{"formula": "CaSeO3", "sg": "P21/c", "case": "(100) surface", "xc": "G₀W₀@r²SCAN, with the vacuum from r²SCAN", "EA (G0W0, most stable surface) [eV]": 0.57, "ionisation energy of the most stable surface (G₀W₀) [eV]": 7.64}
{"formula": "CrB-type ScSi", "sg": "Cmcm, #63", "case": "(010) slab", "xc": "r²SCAN", "remark": "on (010), next to Sc and Si", "r2SCAN energy of N₂ fragments coadsorbed on neighboring sites [eV]": -1.96}
{"formula": "Rb1 S4 Y1", "sg": "P4/nbm, #125", "case": "(102) slab", "xc": "r²SCAN+rVV10", "surface energy σ [J/m^2]": 0.59}
{"formula": "cubic BaZrO3", "sg": "Pm-3m", "xc": "DD-r²SCANH with spin-orbit coupling", "DD-r²SCANH E_g(min. direct) − E_g(fundamental) [eV]": 0.22}
{"formula": "Zr4BN3", "sg": "Cmcm", "case": "(101) surface", "xc": "r²SCAN+rVV10", "work function [eV]": 2.70}
{"formula": "Be1 Te2 Zn1", "sg": "P-4m2, #115", "xc": "r²SCAN+rVV10", "mass per unit volume [g/cc]": 5.41, "energy relative to the most stable decomposition products [meV per atom]": 18, "cohesion energy [eV per atom]": 3.11}
{"formula": "Ba3 Hf1 O15 Ta4", "sg": "Pc, #7", "xc": "r²SCAN+rVV10", "net spin moment [μ_B/atom]": 0.00}
{"formula": "Ga1 Pd1 Sr2", "sg": "R3m, #160", "xc": "r²SCAN+rVV10", "net spin moment [μ_B/atom]": 0.00}